Simulation summary

Compound	Space group	Case	Method	Result
Hg₂Cd₂Se₂TeS	P1	-	DFT (r2SCAN)	lowest Γ-point phonon frequency excluding acoustic modes (imaginary reported as negative) 20.92 cm⁻¹
GeS₂ (germanium disulphide)	Ibam	in the unit cell of SiS₂	r2SCAN+D3(BJ)	lowest Γ-point phonon frequency excluding acoustic modes (imaginary reported as negative) 93.10 cm⁻¹
Ni2Ga2Pb	P-3m1	-	DFT (LDA)	lowest Γ-point phonon frequency excluding acoustic modes (imaginary reported as negative) 76.42 cm⁻¹
Ru2Ga3	I4/mmm	-	SevenNet-l3i5 (machine-learned potential)	lowest Γ-point phonon frequency excluding acoustic modes (imaginary reported as negative) 91.52 cm⁻¹
α-cadmium diphosphide	-	biaxially strained by -1.2% in the (001) plane	PET-OMat-S (machine-learned potential)	lowest Γ-point phonon frequency excluding acoustic modes (imaginary reported as negative) 55.44 cm⁻¹
Ta5Rh	P4/mmm	+1% biaxial strain in the (001) plane	PET-OMat-S (machine-learned potential)	lowest Γ-point phonon frequency excluding acoustic modes (imaginary reported as negative) 63.59 cm⁻¹
Ba₄Po₃S	Pm3̄m	-	DFT (r2SCAN)	lowest Γ-point phonon frequency excluding acoustic modes (imaginary reported as negative) -42.98 cm⁻¹; average ε∞ 5.620; direction-averaged n(0) 2.371; double refraction (ne − no) 0.000
chalcopyrite CuGaSe2	I-42d	+0.5% biaxial strain in the (100) plane	HISS	lowest Γ-point phonon frequency excluding acoustic modes (imaginary reported as negative) 68.25 cm⁻¹
AlGaTe3	Cc	-	DFT (r2SCAN)	lowest Γ-point phonon frequency excluding acoustic modes (imaginary reported as negative) 37.31 cm⁻¹
Ni₃In	Pm3̄m	uniaxial strain ∥ [110]: +2%, transverse dimensions constant	DFT (r2SCAN)	lowest Γ-point phonon frequency excluding acoustic modes (imaginary reported as negative) 126.5 cm⁻¹
CaAuPdGe₂	I4̄m2	-	DFT-PBEsol	lowest Γ-point phonon frequency excluding acoustic modes (imaginary reported as negative) 29.53 cm⁻¹
HgMg3Se3Te	P3m1	-1.2% biaxial strain in the (11-20) plane	hybrid DFT (HSE06)	lowest Γ-point phonon frequency excluding acoustic modes (imaginary reported as negative) 25.12 cm⁻¹